Calculated properties

Task: estimate the rev-vdW-DF2 result for the reaction RuOF4* → RuOF3* + F* on Ru(0001) precovered with 13.8 Al per nm² (1.02 nm² cell) (remark: this method missed its lab check on clean surfaces' barriers; further bonds break past the saddle).
Answer: saddle-point energy with respect to the gaseous reactant -7.60 eV and transition-state destabilisation relative to the clean surface, both energies referenced to the gas (positive = less stable) -3.24 eV